{"compound": "magnesium aluminate spinel", "system": "+2.4% uniaxial strain along [111], other dimensions held", "method": "DFT-HSE06", "computed band-gap energy [eV]": 6.9}
{"compound": "Sc2Te3", "space_group": "P-3m1", "method": "DFT (LDA)", "computed band-gap energy [eV]": 0.3}